Computed values

Q: What does r²SCAN+rVV10 give for a surface Ir atom (bonded to 9 Ir, and to C of the adsorbate; 0.1 Å above the adsorbate-free surface's top heavy atom) beside the adsorbed product of the step Ru(EtCp)2 → Ru(EtCp)* + EtCp* on clean Ir(111) (surface coverage 0.98 nm⁻²) (remark: the product may have lower forms)?
A: The lower end of the Ir–Ir bond-length range is 2.70 Å, the longest Ir–Ir bond length is 2.76 Å and the iridium–carbon bond distance to the adsorbate is 2.12 Å.